- HfTeO5 (space group C2/c): r2SCAN+rVV10 shear modulus 113 GPa, Young's modulus 289 GPa